First-principles data

According to r²SCAN+rVV10, InZrCl4F (space group C2/m, No. 12) has a volume of 25.0 A^3/atom.
At the r2SCAN level, LaIr2Ge2 (space group I4/mmm, No. 139) shows a volume of 18.7 A^3/atom.
At the rev-vdW-DF2 level, KMgRhF6 (space group R3) (no spin) shows a volume of 16.3 A^3/atom.
At the r²SCAN+rVV10 level, (CF4)(ClF) (space group R3m) shows a volume of 15.4 A^3/atom.